First-principles data

| Crystal | Symmetry | System | Theory | Remark | Result |
|---|---|---|---|---|---|
| Co at the Σ7 (321)[-111] symmetric tilt grain boundary in fcc Cu | - | substituting for Cu 2.5 Å from the boundary plane, one solute atom per 0.96 nm² | r²SCAN | this method missed its lab check | ΔE_seg (bulk Cu substitutional reference, negative = exothermic segregation) 0.01 eV |
| 4H-silicon carbide | P6₃mc | point defect Mn_Si, 4H polytype, charge 0, spin 3/2, on the hexagonal site of Si, about C3v symmetry, nucleus: Mn with 4 C at 1.96 to 2.00 Å, part of the defect and with the most spin | r2SCAN on HSE06 geometries | not checked against measurements; may be spin-contaminated | e²Qq/h (⁵⁵Mn) -87.7 MHz |
| amorphous oxide with a metal composition of In:Ga:Zn = 1:3:6 | - | O atom (bonded to 1 Ga and 3 Zn; 3.69 Å from the defect) at an O vacancy holding one H (charge +1; as H on metal; the missing O was bonded to 1 Ga and 2 Zn; nearest metals Ga at 1.8 Å, Zn at 1.9 Å, Zn at 2.3 Å, Zn at 2.6 Å and Ga at 3.3 Å) | HSE06 on r2SCAN geometries | such values missed their lab check; a learned potential made the glass; the sign means little, as η is near 1 | nuclear quadrupole coupling constant C_Q of ¹⁷O 2.02 MHz |
| gas-phase dissociative ionization e⁻ + GeCl3(dmae) → GeCl2(dmae)⁺ + Cl + 2 e⁻ | - | dmae: 2-dimethylaminoethoxo | ωB97M-V//ωB97X-D3(BJ) | not checked against measurements | thermochemical threshold at 0 K 9.42 eV |
| Co adatom on a freestanding 2H-MoTe₂ monolayer | - | - | HSE06 | the same atoms are lower as another defect; such values missed their lab check | (+1/0) level relative to the valence band maximum 0.85 eV; donor ionization energy (+1/0) 0.72 eV; ε(+1/0) vs. vacuum -4.36 eV |
| Ge(111):H (1 H per top Ge) | - | etch step (*Ge)3GeH + NH3(g) → (*Ge)2GeH(NH2) + *GeH (NH3 breaking the Ge-Ge back bond), supercell cross-section 1.25 nm² | RPBE//r2SCAN+rVV10 | r2SCAN+rVV10 missed its lab check on barriers | activation energy from the adsorbed state 2.34 eV; ΔE‡ measured from the separated reactants 2.44 eV; reverse activation energy 0.76 eV; ΔE‡_overall (maximum of Ej − Ei with state j after state i) 2.44 eV |
| a-SiO₂ with a surface OH coverage of 4.1 per nm² | - | reaction MoOF4 → MoOF3* + F* (opening one of the surface's Si-O bonds), simulation cell cross-section 1.45 nm² | r2SCAN+rVV10 | not checked against measurements; one patch of a glass that a learned potential made; the slab has a lower form | reaction energy from the separated reactants to the adsorbed products -1.48 eV |
| monoclinic hafnium oxide | P2₁/c | Si_Hf-Hᵢ associate, charge -1, C1 symmetry, local vibrational mode: the highest of 6, mainly a stretch of Si-H | r²SCAN | - | anharmonic fundamental wavenumber without mode coupling 2675 cm⁻¹; anharmonic first-overtone frequency 5288 cm⁻¹; anharmonic v = 0 → 1 transition wavenumber on deuteration (H → D) 1937 cm⁻¹; hydrogen-to-deuterium ratio of anharmonic vibrational wavenumbers 1.381; relative frequency shift due to anharmonicity Δν_anh/ν_harm -2.3 % |
| an SnS-type monolayer of GeS | - | at +2% strain along the armchair axis with the other axis held, relaxed from a polar start | LDA | not checked against measurements | in-plane lattice constant along armchair 4.044 Å; length of the zigzag lattice vector 3.715 Å; thickness between the outermost atomic planes 2.42 Å; in-plane polar displacement of the cations along the armchair (AC) direction 0.369 Å; 2D polarisation P∥ parallel to the layer 385 pC/m; cation effective charge over the full polar displacement 4.9 e |
| third transition state in the aqueous cleavage of the B-O bond of B(OH)2-OSi(OH)3 (a cluster model of borosilicate glass) by H2F3⁻ | - | 3 further explicit waters, etchant at 1 mol/L, associative path; at this point: B-O breaks | ωB97M-V/SMD//B3LYP-D4 | - | Wiberg bond index of the B–O bond to the leaving group 0.29; q_IAO(central B) 0.99 e; IAO-derived partial atomic charge on the O being displaced -0.83 e |
| (0001)-oriented α-Al₂O₃ with a hydroxylated surface (15.3 bridging OH sites/nm²) | - | band of the skeletal bend at C bonded to three C (2 modes per cell) at the reacting site after the step O-H* + Hf(MeCp)2Me(OMe) → O-Hf(MeCp)2(OMe)* + CH4, supercell cross-section 1.4 nm² | r2SCAN+rVV10 | the product may have lower forms | contribution of the assigned motion to the band 29 % |
| an isolated pair of neutral Ru and Hg atoms | - | lowest electronic state found, the interaction energy over the bare nuclei's repulsion | scalar-relativistic r2SCAN | not checked against measurements | screening function at an interatomic distance of 2.6 Å -1.99e-05 |